Simulation summary

Compound & Symmetry & Case & Functional & Remark & Result \\
\hline
MgGeP2 & I-42d & In substituting for Mg, 1 in 10 & hybrid DFT (HSE06) & doubtful: it includes the strain energy of another functional's geometry & substitution energy E$_{sub}$ 1.97 eV \\
LiYS2 & I41/amd & (101) surface, 9.7 Å film & DFT-LDA & - & computed E$_{g}$^dir 2.377 eV \\
Mo$_{4}$TaS$_{10}$ & Cm & neutral S vacancy (site 6 of 10), 30-atom supercell & rev-vdW-DF2 & - & average DOS within approximately ±0.4 eV of the Fermi level 0.260 states/eV per atom \\
Cu$_{6}$Y$_{2}$Ca(10-10) & P6/mmm & 18.8 Å thick layer & AM05 & doubtful & average DOS within approximately ±0.2 eV of the Fermi level 0.610 states/eV per atom \\
Rb$_{5}$H$_{3}$Cl$_{2}$ & C2/m & - & hybrid DFT (HSE06) & - & shortest interatomic contact 2.814 Å \\
Ir$_{4}$YGe$_{6}$ & I-42m & - & PET-OMat-S (machine-learned potential) & - & lowest zone-center optical phonon frequency (negative if imaginary) 75.54 1/cm \\
Ni$_{2}$MnW(100) & I4/mmm & 5.3 Å thick layer & DFT (r2SCAN) & - & average DOS within approximately ±0.2 eV of the Fermi level 0.686 states/eV per atom; DOS spin polarization near E$_{F}$ -23.39 %; largest local spin magnetic moment μ$_{spin}$ 3.998 Bohr magnetons \\
Ga$_{4}$InAu$_{3}$Ca$_{2}$ & P-4m2 & neutral native Ca interstitial, 30-atom supercell & DFT (PBEsol) & - & average DOS within approximately ±0.4 eV of the Fermi level 0.383 states/eV per atom \\
CuFeHf$_{2}$(110) & Fm-3m & 6.7 Å thick layer & DFT (PBEsol) & - & net magnetic moment μ 0.00 Bohr magnetons per atom \\
NiSr$_{8}$Ba$_{6}$(11-20) & R-3 & 11.3 Å thick layer & hybrid DFT (HSE06) & doubtful: it includes the strain energy of another functional's geometry & surface energy σ 0.35 J/m2 \\
Nb2CN & Cmc21 & B substituting for N, 1 in 8 & HSE03 & - & average DOS within approximately ±0.4 eV of the Fermi level 0.501 states/eV per atom \\
WAl3 & Pmm2 & - & HISS & - & average DOS within approximately ±0.4 eV of the Fermi level 0.231 states/eV per atom \\
Cu$_{3}$Ir(10-10) & P6$_{3}$/mmc & 9.0 Å thick layer & hybrid DFT (HSE06) & doubtful: it includes the strain energy of another functional's geometry & surface energy σ 1.11 J/m2 \\
GaTi$_{5}$Si$_{2}$ & I4/mcm & neutral Ti vacancy (14-fold site), 32-atom supercell & DFT-LDA & - & average DOS within approximately ±0.4 eV of the Fermi level 1.078 states/eV per atom \\
ZnYPS & - & 2D sheet & DFT (r2SCAN) & - & cell length a 4.023 Å; thickness d from the bottommost to the topmost atom 9.500 Å \\
CuPd$_{3}$Ba$_{8}$ & R-3m & Ni replacing Pd, 1 out of 6 & DFT (PBEsol) & - & average DOS within approximately ±0.4 eV of the Fermi level 0.750 states/eV per atom \\
PtCuAl6 & Pmmm & - & rSCAN & doubtful: it includes the strain energy of another functional's geometry & formation enthalpy -0.31 eV per atom \\
Hf$_{3}$O(11-20) & P6$_{3}$22 & 13.8 Å thick layer & MACE-MPA-0 (machine-learned potential) & - & surface energy σ 2.14 J/m2 \\
RhZnLa$_{2}$O$_{6}$(010) & P2$_{1}$/c & 11.3 Å thick layer & SOGGA & - & computed bandgap energy 0.00 eV \\
Ga$_{6}$YCa$_{2}$(10-10) & P6/mmm & 19.0 Å thick layer & DFT (PBEsol) & doubtful & ⟨d$_{NN}$⟩ 2.730 Å; separation of the film's two opposite outermost atomic planes 17.82 Å; shortest interatomic contact 2.502 Å \\
BiIrSc$_{2}$O$_{8}$ & Cmmm & - & r2SCAN+rVV10 & not the ground state & computed largest eigenvalue gap in the neighborhood of the Fermi level 0.363 eV; computed energy gap between occupied and unoccupied states 0.363 eV \\
V$_{3}$Ti$_{2}$ZrC$_{6}$ & P-1 & - & HSE12s & - & average DOS within approximately ±0.4 eV of the Fermi level 0.325 states/eV per atom \\
AuYGe & Cmc2$_{1}$ & - & DFT (r2SCAN) & - & cell length a 4.421 Å; lattice constant b 7.659 Å; c-axis lattice parameter 7.417 Å; theoretical density 9.482 g/cc; ⟨d$_{NN}$⟩ 2.737 Å; average distance between Ge and its 3 nearest neighbours 2.613 Å \\
Al$_{3}$CuIr$_{2}$Ru$_{2}$(10-10) & R-3m & 3.6 Å thick layer & DFT-LDA & - & average DOS within approximately ±0.2 eV of the Fermi level 0.972 states/eV per atom \\